DFT results

With RPBE on r2SCAN geometries, we obtain for vacancy-mediated migration of molybdenum in cubic AlRh (Pm-3m) (substitutional on the Al site, paired with V_Al) (remark: not checked against measurements) a solute–vacancy binding energy (positive = attractive) of 0.04 eV.
Calculations on cleavage on the (0001) plane of CrSi2 (P6222) (C40 structure, cut between atomic planes 2.10 Å apart, with Cr and Si outermost on both sides) with HSE06 on r2SCAN geometries (remark: not checked against measurements) yield a work of cleavage into two relaxed (1×1) surfaces of 3.21 J/m².
Calculations on a Si atom (in Cl3Si; bonded to 3 Cl, and to O of the surface) of reacted SiCl4 (split into Cl3Si (on O) and Cl (on Zn)) on fluorinated wurtzite ZnO(10-10) slab, 11.9 F per nm² (at a coverage of 0.75/nm²) with PBEsol ΔSCF on r2SCAN+rVV10 geometries (remark: its lab check passed, but had no case like this; the surface is metastable, as it has a lower form; other products may be lower) yield a Si 2p3/2 binding energy (referenced to the vacuum level of the adsorbate-free surface, calibrated to one measured line) of 109.56 eV.
With DFT (PBEsol), we obtain for Cl diffusion along the coincident-site Cu(111)/TaN(0001) heterointerface (Ta-terminated, WC-type TaN) (lattices matched 4:3 by surface cells, in-plane rotation 30°, TaN lattice strained to fit by -0.6% and -0.6%) (remark: the same calculation in r2SCAN missed its lab check; an idealized interface; may depend on the cell's width) a segregation energy, E_seg, with respect to the most stable bulk site in Cu (negative for attraction) of -0.89 eV.
With PBEsol at r2SCAN's lattice, we obtain for a magnesium substitutional on scandium next to a nitrogen substitutional on oxygen in cubic Sc2O3 (Ia-3) (charge +1, C1 symmetry, local vibrational mode: the only one, mainly a stretch of O-N) (remark: its lab check passed, but had no case like this) a harmonic vibrational frequency of 1001 cm^-1.
With r2SCAN molecular dynamics, we obtain for the recoil ejection of MoF6S2 from the surface of fluorine-modified monolayer MoS2 with 5.7 F per nm² (MoF6S2 with 1 Mo-S bond to the surface given 0.5506 eV of translational energy straight out along the normal, its Mo starting 2.59 Å under the highest atom, single run in a 1.40 nm² cell at 0 K) a F_restoring on MoF6S2 at t = 86.5 fs of 0.40 eV/Å, a F_restoring on MoF6S2 at t = 191.11 fs of 0.32 eV/Å and a F_restoring on MoF6S2 at t = 338.22 fs of 0.29 eV/Å.
With HSE06 hybrid DFT, we obtain for a gallium substitutional on aluminum next to the oxygen vacancy in alpha-Al2O3 (R-3c) (total spin moment of 1 μB in the +1 charge state and 0 μB in the 0 charge state) (remark: one charge is never the lowest (negative U); such energies were too low in their lab check) a vertical photoluminescence energy for electron capture at charge +1 of 3.06 eV, a vertical photoionization energy for electron emission from charge state 0 of 6.69 eV, an E_em for hole capture at q = 0 (vertical, if radiative) of 1.43 eV and an E_abs for hole photoemission to the valence band from q = +1 (vertical) of 5.05 eV.
Calculations on an O atom (neighbours Ga at 1.85 Å (which has 3 O), Zn at 2.00 Å (4 O), Zn at 2.03 Å (4 O), In at 2.34 Å (6 O); 2.34 Å from the defect) at an O vacancy with one H 3.3 Å away (charge 0; as H on metal; the missing O was bonded to 1 Ga and 3 Zn; the metals nearest to the vacant site are Ga at 1.7 Å, In at 1.9 Å, Zn at 2.2 Å, Ga at 3.3 Å and In at 3.8 Å) in In-Ga-Zn oxide (amorphous, 3:2:1 metal atomic ratio) with HSE06 on r2SCAN geometries (remark: a learned potential made the glass; this form is never the stable one in HSE06) yield a local s spin magnetization inside the PAW sphere of 0.006 electrons and a p contribution to the atom's net spin in its projector augmented-wave (PAW) sphere of 0.080 electrons.
Calculations on the product complex of the gas-phase protonolysis PtF6 + CH3C(O)OH → Pt(CH3C(O)O)F5 + HF (triplet state) with r2SCAN-D4//ωB97X-D3(BJ) (remark: not checked against measurements; strong spin-orbit coupling is left out) yield a ΔH(298 K) relative to separated reactants of -105.7 kJ mol⁻¹.
Calculations on a bilayer of H-WSeTe (Se-W-Te from the bottom) in AbA CaC stacking (stacking sequence read from the bottom up, capital letters denote anions) with HSE06-D3(BJ) on r2SCAN+rVV10 geometries (remark: not checked against measurements; sensitive to the layer spacing, which this method didn't relax) yield a total energy referenced to the AbA BcB-stacked structure of 15.61 meV per unit cell.
Calculations on cubic CdTe (F-43m) (fully relaxed (111)[-1-12] shear deformation) with RPBE yield a τ_true(γ = 1.4%) of 0.14 GPa, a τ_true(γ = 3.5%) of 0.36 GPa, a τ_true(γ = 7%) of 0.76 GPa, a τ_true(γ = 10.5%) of 1.17 GPa, a τ_true(γ = 14%) of 1.61 GPa and a τ_true(γ = 17.5%) of 2.04 GPa.
Calculations on Si–Ge bond oxidation in Si(GeH3)(OH)2-GeH3 (SiGe cluster model) by aqueous H2O2 (c(etchant) = 1 mol dm⁻³, one-step oxidation, no extra explicit water molecules) with LC-ωPBE-D3(BJ)/SMD//B3LYP-D4 (remark: this method missed its lab check; ωB97M-V's barriers for Ge and SiGe are far above those from measured etch rates) yield an activation free energy at 25 °C (largest rise from the reactants or any earlier minimum) of 159.8 kJ mol⁻¹ and a log10 of the per-bond transition state theory rate in s⁻¹ at 25 °C in 1 M etchant of -15.2.